First-principles data

1. bare Cu(111) surface relative to amorphous SiO<sub>2</sub> with 4.1 OH nm⁻², initial uptake of (cyclopentadienyl)tris(dimethylamido)hafnium after the inhibitor trimethoxy(phenyl)silane (100 Pa; a layer with a one-molecule gap in each cell wherever it stays), precursor gas at 10 Pa: transition-state theory on rev-vdW-DF2//r²SCAN+rVV10 (no better than guessing on published processes) (remark: this method missed its lab check on sticking probabilities; first steps on ideal surfaces, not a film's selectivity; one patch of a glass that a learned potential made; the slab has a lower form; this approach missed its lab check on selectivity; uptake on Cu(111) may be too high) log10 of the uptake selectivity for Cu(111) over SiO<sub>2</sub> (ratio of rates) at 150 °C -1.6, log10 of the uptake selectivity for Cu(111) over SiO<sub>2</sub> (ratio of rates) at 250 °C -2.5, log10 of the uptake selectivity for Cu(111) over SiO<sub>2</sub> (ratio of rates) at 350 °C -3.1